With PBE0-D3(BJ), we obtain for the gas-phase reaction GaH2(CF3) → GaH + CHF3 a size of the imaginary frequency along the reaction coordinate at the transition state of 1012 1/cm, a r‡(Ga···H), breaking of 1.547 Å, a r‡(Ga···C), breaking of 2.470 Å and a C-H distance of the forming bond at the TS of 1.824 Å.

Calculations on the gas-phase reaction GeMe3(OEt) → GeMe3(OH) + C2H4 with PBE0-D3(BJ) yield a size of the imaginary frequency along the reaction coordinate at the transition state of 1751 1/cm, a r‡(C···H), breaking of 1.504 Å, a r‡(O···C), breaking of 1.748 Å and an O-H distance of the forming bond at the TS of 1.176 Å.

With PBE0-D3(BJ), we obtain for the gas-phase reaction LaMe3 + H2O → LaMe2(OH) + CH4 a size of the imaginary frequency along the reaction coordinate at the transition state of 308 1/cm, a r‡(O···H), breaking of 1.088 Å, a r‡(La···C), breaking of 2.591 Å, a C-H distance of the forming bond at the TS of 1.648 Å and a La-O distance of the forming bond at the TS of 2.469 Å.

With PBE0-D3(BJ), we obtain for the gas-phase reaction HfCp(NMe2)3 → HfCpH(NMe2)2 + MeN=CH2 a size of the imaginary frequency along the reaction coordinate at the transition state of 116 1/cm, a r‡(C···H), breaking of 2.167 Å, a r‡(Hf···N), breaking of 2.650 Å and a Hf-H distance of the forming bond at the TS of 1.919 Å.

Calculations on the gas-phase reaction Zr(NEtMe)(OMe)3 → ZrH(OMe)3 + MeN=CHMe with PBE0-D3(BJ) yield a size of the imaginary frequency along the reaction coordinate at the transition state of 178 1/cm, a r‡(C···H), breaking of 2.023 Å, a r‡(Zr···N), breaking of 2.434 Å and a Zr-H distance of the forming bond at the TS of 1.944 Å.

With PBE0-D3(BJ), we obtain for the gas-phase reaction AlH2(vinyl) → AlH3 + C2H2 a size of the imaginary frequency along the reaction coordinate at the transition state of 674 1/cm, a r‡(C···H), breaking of 1.890 Å, a r‡(Al···C), breaking of 2.135 Å and an Al-H distance of the forming bond at the TS of 1.639 Å.

With PBE0-D3(BJ), we obtain for the gas-phase reaction Mo(OtBu)6 + NH3 → Mo(NH2)(OtBu)5 + tBuOH a size of the imaginary frequency along the reaction coordinate at the transition state of 94 1/cm, a r‡(N···H), breaking of 1.080 Å, a r‡(Mo···O), breaking of 2.468 Å, an O-H distance of the forming bond at the TS of 1.427 Å and a Mo-N distance of the forming bond at the TS of 2.218 Å.

Calculations on the gas-phase reaction Sb(OEt)3 → Sb(OH)(OEt)2 + C2H4 with PBE0-D3(BJ) yield a size of the imaginary frequency along the reaction coordinate at the transition state of 1886 1/cm, a r‡(C···H), breaking of 1.357 Å, a r‡(O···C), breaking of 1.942 Å and an O-H distance of the forming bond at the TS of 1.302 Å.

With PBE0-D3(BJ), we obtain for the gas-phase reaction MoO2I2 + SiH4 → MoO2HI + SiH3I a size of the imaginary frequency along the reaction coordinate at the transition state of 281 1/cm, a r‡(Si···H), breaking of 1.685 Å, a r‡(Mo···I), breaking of 2.845 Å, a Mo-H distance of the forming bond at the TS of 1.800 Å and an I-Si distance of the forming bond at the TS of 2.794 Å.

Calculations on the gas-phase reaction Al(CH3CH(CH2)CH3)2(acac) → Al(CH3C(O)CHC(CH2)O)(CH3CH(CH2)CH3) + CH3CH(CH3)CH3 (acac: acetylacetonate) with PBE0-D3(BJ) yield a size of the transition state's single imaginary frequency of 1460 1/cm, a d(C–H) at the transition state for the bond being cleaved of 1.437 Å, a d(Al–C) at the transition state for the bond being cleaved of 2.132 Å and a length of the forming C-H bond in the transition state of 1.49 Å.

Calculations on the gas-phase reaction SnH3(SiH3) → SnH2 + SiH4 with PBE0-D3(BJ) yield a size of the imaginary frequency along the reaction coordinate at the transition state of 419 1/cm, a r‡(Sn···H), breaking of 1.906 Å, a r‡(Sn···Si), breaking of 2.609 Å and a Si-H distance of the forming bond at the TS of 1.804 Å.

Calculations on the gas-phase reaction La(OEt)3 → La(OH)(OEt)2 + C2H4 with PBE0-D3(BJ) yield a size of the imaginary frequency along the reaction coordinate at the transition state of 1258 1/cm, a r‡(C···H), breaking of 1.639 Å, a r‡(O···C), breaking of 1.614 Å and an O-H distance of the forming bond at the TS of 1.101 Å.

With PBE0-D3(BJ), we obtain for the gas-phase reaction AlCl2(OEt) → AlHCl2 + MeCHO a size of the imaginary frequency along the reaction coordinate at the transition state of 289 1/cm, a r‡(C···H), breaking of 2.042 Å, a r‡(Al···O), breaking of 1.883 Å and an Al-H distance of the forming bond at the TS of 1.637 Å.

Calculations on the gas-phase reaction W(NtBu)2(OiPr)2 → W(NtBu)2H(OiPr) + Me2CO with PBE0-D3(BJ) yield a size of the imaginary frequency along the reaction coordinate at the transition state of 158 1/cm, a r‡(C···H), breaking of 1.949 Å, a r‡(W···O), breaking of 2.287 Å and a W-H distance of the forming bond at the TS of 1.773 Å.

Calculations on the gas-phase reaction Co(MeCp)(CO)2 + NH3 → Co(NH2)(CO)2 + MeCpH with PBE0-D3(BJ) yield a size of the imaginary frequency along the reaction coordinate at the transition state of 446 1/cm, a r‡(N···H), breaking of 1.603 Å, a r‡(Co···C), breaking of 3.168 Å, a C-H distance of the forming bond at the TS of 1.194 Å and a Co-N distance of the forming bond at the TS of 1.905 Å.

Calculations on the gas-phase reaction HfCp2Me2 + H2O → HfCp2Me(OH) + CH4 with PBE0-D3(BJ) yield a size of the imaginary frequency along the reaction coordinate at the transition state of 962 1/cm, a r‡(O···H), breaking of 1.144 Å, a r‡(Hf···C), breaking of 2.602 Å, a C-H distance of the forming bond at the TS of 1.449 Å and a Hf-O distance of the forming bond at the TS of 2.242 Å.

Calculations on the gas-phase reaction Ge(NEtMe)4 + NH3 → Ge(NH2)(NEtMe)3 + HNEtMe with PBE0-D3(BJ) yield a size of the imaginary frequency along the reaction coordinate at the transition state of 1016 1/cm, a r‡(N···H), breaking of 1.365 Å, a r‡(Ge···N), breaking of 2.051 Å, a N-H distance of the forming bond at the TS of 1.201 Å and a Ge-N distance of the forming bond at the TS of 2.184 Å.

With PBE0-D3(BJ), we obtain for the gas-phase reaction ZnMe(NEtMe) → ZnMe(NHMe) + C2H4 a size of the imaginary frequency along the reaction coordinate at the transition state of 1093 1/cm, a r‡(C···H), breaking of 1.690 Å, a r‡(N···C), breaking of 1.548 Å and a N-H distance of the forming bond at the TS of 1.155 Å.

Calculations on the gas-phase reaction Ru(EtCp)Et(CO)2 + NH3 → Ru(EtCp)(NH2)(CO)2 + C2H6 with PBE0-D3(BJ) yield a size of the imaginary frequency along the reaction coordinate at the transition state of 1174 1/cm, a r‡(N···H), breaking of 1.430 Å, a r‡(Ru···C), breaking of 2.395 Å, a C-H distance of the forming bond at the TS of 1.300 Å and a Ru-N distance of the forming bond at the TS of 2.111 Å.

With PBE0-D3(BJ), we obtain for the gas-phase reaction MoOF4 + NH3 → MoOF3(NH2) + HF a size of the imaginary frequency along the reaction coordinate at the transition state of 199 1/cm, a r‡(N···H), breaking of 1.477 Å, a r‡(Mo···F), breaking of 2.549 Å, a F-H distance of the forming bond at the TS of 1.009 Å and a Mo-N distance of the forming bond at the TS of 2.078 Å.

Calculations on the gas-phase reaction POCl3 + HF → POFCl2 + HCl with PBE0-D3(BJ) yield a size of the imaginary frequency along the reaction coordinate at the transition state of 468 1/cm, a r‡(F···H), breaking of 1.072 Å, a r‡(P···Cl), breaking of 2.443 Å, a Cl-H distance of the forming bond at the TS of 1.606 Å and a P-F distance of the forming bond at the TS of 1.953 Å.

Calculations on the gas-phase reaction BBr3 + H2O → BBr2(OH) + HBr with PBE0-D3(BJ) yield a size of the imaginary frequency along the reaction coordinate at the transition state of 1012 1/cm, a r‡(O···H), breaking of 1.230 Å, a r‡(B···Br), breaking of 2.483 Å, a Br-H distance of the forming bond at the TS of 1.679 Å and a B-O distance of the forming bond at the TS of 1.469 Å.

Calculations on the gas-phase reaction Zr(NMe2)3(OMe) → ZrH(NMe2)3 + HCHO with PBE0-D3(BJ) yield a size of the imaginary frequency along the reaction coordinate at the transition state of 62 1/cm, a r‡(C···H), breaking of 2.223 Å, a r‡(Zr···O), breaking of 3.281 Å and a Zr-H distance of the forming bond at the TS of 1.924 Å.

With PBE0-D3(BJ), we obtain for the gas-phase reaction Mo(OEt)6 → MoH(OEt)5 + MeCHO a size of the imaginary frequency along the reaction coordinate at the transition state of 196 1/cm, a r‡(C···H), breaking of 1.744 Å, a r‡(Mo···O), breaking of 2.680 Å and a Mo-H distance of the forming bond at the TS of 1.717 Å.

With PBE0-D3(BJ), we obtain for the gas-phase reaction AlCl2(NHtBu) → AlCl2(NH2) + Me2C=CH2 a size of the imaginary frequency along the reaction coordinate at the transition state of 1706 1/cm, a r‡(C···H), breaking of 1.270 Å, a r‡(N···C), breaking of 2.251 Å and a N-H distance of the forming bond at the TS of 1.501 Å.

Calculations on the gas-phase reaction Ge(OiPr)4 → GeH(OiPr)3 + Me2CO with PBE0-D3(BJ) yield a size of the imaginary frequency along the reaction coordinate at the transition state of 624 1/cm, a r‡(C···H), breaking of 1.521 Å, a r‡(Ge···O), breaking of 2.098 Å and a Ge-H distance of the forming bond at the TS of 1.670 Å.

Calculations on the gas-phase reaction Sn(OMe)4 + HF → SnF(OMe)3 + MeOH with PBE0-D3(BJ) yield a size of the imaginary frequency along the reaction coordinate at the transition state of 335 1/cm, a r‡(F···H), breaking of 1.115 Å, a r‡(Sn···O), breaking of 2.048 Å, an O-H distance of the forming bond at the TS of 1.229 Å and a Sn-F distance of the forming bond at the TS of 2.354 Å.

Calculations on the gas-phase reaction TaBr5 + HF → TaFBr4 + HBr with PBE0-D3(BJ) yield a size of the imaginary frequency along the reaction coordinate at the transition state of 638 1/cm, a r‡(F···H), breaking of 1.233 Å, a r‡(Ta···Br), breaking of 2.818 Å, a Br-H distance of the forming bond at the TS of 1.626 Å and a Ta-F distance of the forming bond at the TS of 2.062 Å.

Calculations on the gas-phase reaction MoEt5 → MoHEt4 + C2H4 with PBE0-D3(BJ) yield a size of the imaginary frequency along the reaction coordinate at the transition state of 162 1/cm, a r‡(C···H), breaking of 1.858 Å, a r‡(Mo···C), breaking of 2.691 Å and a Mo-H distance of the forming bond at the TS of 1.667 Å.

Calculations on the gas-phase reaction Si(NCO)4 + HF → SiF(NCO)3 + HNCO with PBE0-D3(BJ) yield a size of the imaginary frequency along the reaction coordinate at the transition state of 842 1/cm, a r‡(F···H), breaking of 1.279 Å, a r‡(Si···N), breaking of 1.853 Å, a N-H distance of the forming bond at the TS of 1.156 Å and a Si-F distance of the forming bond at the TS of 1.925 Å.

With PBE0-D3(BJ), we obtain for the gas-phase reaction Sn(OiPr)4 → SnH(OiPr)3 + Me2CO a size of the imaginary frequency along the reaction coordinate at the transition state of 728 1/cm, a r‡(C···H), breaking of 1.581 Å, a r‡(Sn···O), breaking of 2.194 Å and a Sn-H distance of the forming bond at the TS of 1.862 Å.

With PBE0-D3(BJ), we obtain for the gas-phase reaction Si(OMe)3(O2CH) → SiH(OMe)3 + CO2 a size of the imaginary frequency along the reaction coordinate at the transition state of 466 1/cm, a r‡(C···H), breaking of 1.430 Å, a r‡(Si···O), breaking of 2.101 Å and a Si-H distance of the forming bond at the TS of 1.636 Å.